DFT results

MS2 gives AlGaPAs(11-20) surface (P3m1) (thickness t = 5.9 Å) (remark: doubtful: it includes the strain energy of another functional's geometry) a surface formation energy of 0.8 J m-2.
r2SCAN+D3(BJ) predicts that MgSr<sub>2</sub>S<sub>3</sub>(10-10) surface (P-3m1) (thickness t = 14.0 Å) has a surface formation energy of 1.1 J m-2.
OFR2 predicts that Zn<sub>3</sub>ScMg(001) surface (Cmcm) (thickness t = 8.7 Å) (remark: doubtful: it includes the strain energy of another functional's geometry) has a surface formation energy of 1.4 J m-2.
hybrid DFT (HSE06) gives Sn<sub>2</sub>V(100) surface (I4/mcm) (thickness t = 10.0 Å) (remark: doubtful: it includes the strain energy of another functional's geometry) a surface formation energy of 1.7 J m-2.